First-principles data

Compound	Space group	Functional	net magnetization [μ_B/atom]
CaCdN	P4/nmm	r2SCAN meta-GGA	0.00
Sr2Ca3Pd2Pb	I-42m	r2SCAN meta-GGA	0.00